Simulation summary

formula, theory, VBO (AlAs relative to BeTe) [eV]
"AlAs(100) [F-43m]/BeTe(100) [F-43m], lattice match 2", r2SCAN+rVV10, -0.68